HSE06 on r2SCAN geometries predicts that an O atom (bonded to 1 In and 2 Ga; 3.79 Å from the defect) at an O vacancy holding one H (charge +1; as H on metal; the missing O was bonded to 2 In, 1 Ga and 1 Zn; nearest metals Ga at 1.7 Å, Zn at 2.0 Å, In at 2.6 Å, In at 2.9 Å and Ga at 3.2 Å) in amorphous InGaZnO4 of low density (5.53 g/cm³) (remark: such values missed their lab check; a learned potential made the glass) has a quadrupole coupling C_Q of ¹⁷O of 5.72 MHz.